Simulation summary

r2SCAN+D3(BJ) gives YTaSe6 (space group Pm) an average DOS within approximately ±0.4 eV of the Fermi level of 0.244 states/eV per atom.

PBE gives LaY2 (space group P-6m2) an average DOS within approximately ±0.4 eV of the Fermi level of 1.737 states/eV per atom.

LDA gives neutral Y on the Sc site (Y_{Sc}) in YScIn2N4 (space group P4/mmm) (calculated in a cell of 32 atoms) an average DOS within approximately ±0.4 eV of the Fermi level of 0.027 states/eV per atom.

PBEsol gives a Si dopant on a Ga site (Si_{Ga}) in GaAlBi2 (space group P3m1) (11.1% Si-doped, under +2% (0001) epitaxial strain) an average DOS within approximately ±0.4 eV of the Fermi level of 0.135 states/eV per atom.

LDA predicts that Ta3Pb (space group Pm-3n) (remark: doubtful) has an average DOS within approximately ±0.4 eV of the Fermi level of 0.891 states/eV per atom.

PBE gives Sb substituting for Ge (6-fold site) in PtNi3Ge2Si2 (space group Amm2) (12.5% Sb) an average DOS within approximately ±0.4 eV of the Fermi level of 0.341 states/eV per atom.

rSCAN predicts that a Cu dopant on a Ni site (Cu_{Ni}) in B20 NiSi (space group P2_13) (doped with 25% copper) has an average DOS within approximately ±0.4 eV of the Fermi level of 0.393 states/eV per atom.

r2SCAN predicts that a Pb dopant on a Ti site (Pb_{Ti}) in TiSi2TaC4 (space group P3m1) (substitution level 1/4) has an average DOS within approximately ±0.4 eV of the Fermi level of 0.212 states/eV per atom.

rSCAN predicts that Bi substituting for Sn in Si2GeSn (space group P3m1) (1 in 9) has an average DOS within approximately ±0.4 eV of the Fermi level of 0.127 states/eV per atom.

PW91 predicts that TiTaSiGe (space group Pmmn) has an average DOS within approximately ±0.4 eV of the Fermi level of 0.496 states/eV per atom.

vdW-DF2 predicts that VAlO3 (space group R-3) (remark: doubtful) has an average DOS within approximately ±0.4 eV of the Fermi level of 0.348 states/eV per atom and a degree of spin polarisation around EF of 99.18 %.

LDA predicts that Pt substituting for Ni in RuNi (space group R-3m) (1 in 16) has an average DOS within approximately ±0.4 eV of the Fermi level of 1.498 states/eV per atom.

vdW-DF-cx predicts that Ni3Au3Sn2 (space group R-3m) has an average DOS within approximately ±0.4 eV of the Fermi level of 0.487 states/eV per atom.

rev-vdW-DF2 gives TaMoS2Se2 (space group P-6m2) (remark: doubtful) an average DOS within approximately ±0.4 eV of the Fermi level of 0.401 states/eV per atom.

WC predicts that the MnP-type PtGe(010) surface (film 7.5 angstroms in thickness) has an average DOS within approximately ±0.4 eV of the Fermi level of 0.484 states/eV per atom.

PBEsol predicts that a Ge dopant on a P site (Ge_{P}) (next to 1 B) in AlBP2 (space group C2/m) (doped with 6.25% germanium) has an average DOS within approximately ±0.4 eV of the Fermi level of 0.118 states/eV per atom.

r2SCAN gives TaWCN (space group Pmm2) an average DOS within approximately ±0.4 eV of the Fermi level of 0.080 states/eV per atom.

PBE gives a Ni dopant on a Cu site (Ni_{Cu}) in Li3Cu2O4 (space group C2/m) (doped with 16.7% nickel) an average DOS within approximately ±0.4 eV of the Fermi level of 0.456 states/eV per atom and a highest spin magnetic moment among all atomic sites of 0.299 Bohr magnetons.

PBE+SOC predicts that an As dopant on a Se site (As_{Se}) (site 2 of 3) in TaMoSSe3 (space group P3m1) (8.33% As-doped, under +1% (0001) epitaxial strain) has an average DOS within approximately ±0.4 eV of the Fermi level of 0.390 states/eV per atom.

LDA predicts that a neutral vacant Sc site (Va_{Sc}) in L12 ScAl3 (calculated in a cell of 32 atoms) has an average DOS within approximately ±0.4 eV of the Fermi level of 0.335 states/eV per atom.

SCAN predicts that TaSiC2 (space group P3m1) has an average DOS within approximately ±0.4 eV of the Fermi level of 0.225 states/eV per atom.

r2SCAN gives a neutral vacant Ta site (Va_{Ta}) in TaSi2 (space group P3_212) (calculated in a cell of 27 atoms) an average DOS within approximately ±0.4 eV of the Fermi level of 0.274 states/eV per atom.

PBEsol gives TaWSe4 (space group Pmmn) (remark: doubtful) an average DOS within approximately ±0.4 eV of the Fermi level of 0.451 states/eV per atom.

r2SCAN+rVV10 predicts that TaW2ZrSeS7 (space group Pm) has an average DOS within approximately ±0.4 eV of the Fermi level of 0.408 states/eV per atom.

PBEsol gives Y4Ge3 (space group I-43d) an average DOS within approximately ±0.4 eV of the Fermi level of 0.425 states/eV per atom.

PBE+D3(BJ) gives neutral Se on the S site (Se_{S}) in Hf3SSe4Te (space group P3m1) (calculated in a cell of 36 atoms) an average DOS within approximately ±0.4 eV of the Fermi level of 0.147 states/eV per atom.

LDA predicts that Si3C2 (space group R-3m) has an average DOS within approximately ±0.4 eV of the Fermi level of 0.146 states/eV per atom.

PBE+D3(BJ) predicts that TaPtSe4 (space group C2/c) has an average DOS within approximately ±0.4 eV of the Fermi level of 0.501 states/eV per atom.

PBE predicts that W substituting for Ta in Ta2Nb3C5 (space group R-3m) (1 in 8) has an average DOS within approximately ±0.4 eV of the Fermi level of 0.355 states/eV per atom.

r2SCAN gives a Ta dopant on a Nb site (Ta_{Nb}) in NbW2Mo (space group Pmmm) (doped with 12.5% tantalum) an average DOS within approximately ±0.4 eV of the Fermi level of 0.434 states/eV per atom.

r2SCAN gives a neutral vacant Ag site (Va_{Ag}) in TiAg (space group P4/nmm) (calculated in a cell of 32 atoms) an average DOS within approximately ±0.4 eV of the Fermi level of 0.466 states/eV per atom.

PBEsol predicts that Ga substituting for Co in Fe2CoNi (space group P4/mmm) (25% Ga) has an average DOS within approximately ±0.4 eV of the Fermi level of 0.981 states/eV per atom, a degree of spin polarisation around EF of -24.57 %, a net spin magnetic moment per cell of 25.48 Bohr magnetons and a highest spin magnetic moment among all atomic sites of 2.398 Bohr magnetons.